First-principles data

compound; space group; theory; magnetic moment [μB per atom]
LaNiP; P6_3/mmc; r2SCAN; 0.00